DFT results

Within RPBE//rev-vdW-DF2, the reaction CH₃NC* + O* → CH₂NC* + OH* on the Mo(110) surface is found to have a transition-state energy relative to the separately adsorbed reactants of 1.75 eV.

Within scalar-relativistic r2SCAN, an isolated neutral Si–Ba atom pair (lowest electronic state found, spin-unrestricted) is found to have a net number of unpaired electrons at 2 Å of 0.00, a net number of unpaired electrons at 2.2 Å of 0.00 and a net number of unpaired electrons at 2.4 Å of 2.